Formula & Space group & Functional & ΔH$_{f}$ [eV per atom] \\
\hline
triclinic H$_{3}$POCl$_{2}$ & P1, no. 1 & r²SCAN+D4 & -0.7 \\
monoclinic MoNa$_{4}$O$_{5}$ & C2/c, no. 15 & GGA-PBE & -1.9 \\
tetragonal CrMn$_{2}$O$_{6}$ & P4$_{2}$/mnm, no. 136 & r²SCAN+U & -1.9 \\
Tl3TaS4 & P-43m & HSEsol & -0.6 \\
trigonal Cu$_{2}$ZrP$_{2}$ & P$\bar{3}$m1, no. 164 & r²SCAN+rVV10 & -0.8 \\
rhombohedral Tc$_{2}$MnNiO$_{6}$ & R3, no. 146 & r²SCAN+U & -1.7 \\
tetragonal HgNa$_{2}$O$_{2}$ & I4/mmm, no. 139 & r²SCAN+rVV10 & -1.2 \\
rhombohedral AlCu$_{4}$Ti$_{2}$ & R$\bar{3}$m, no. 166 & r²SCAN & -0.2 \\
cubic SnRuW & F$\bar{4}$3m, no. 216 & r²SCAN & 0.1 \\
CsCaBi & Cmcm & r²SCAN+rVV10 & -0.9 \\
trigonal TiMnNaF$_{6}$ & P$\bar{3}$1c, no. 163 & r²SCAN & -3.2 \\
LiAu2As & C2 & GGA-PBE & -0.3 \\
InAlS3 & R3c & r²SCAN & -0.9 \\
tetragonal Ni$_{2}$TbSb$_{2}$ & P4/nmm, no. 129 & r²SCAN & -0.6 \\
hexagonal WVN$_{2}$ & P6$_{3}$/mmc, no. 194 & r²SCAN & -0.9 \\
rhombohedral MgTiB$_{2}$O$_{6}$ & R$\bar{3}$, no. 148 & r²SCAN & -2.9 \\